| Crystal | Space group | Functional | Compression modulus [GPa] |
|---|---|---|---|
| Hf2CoCuSn2 | P3m1 | r2SCAN | 127 |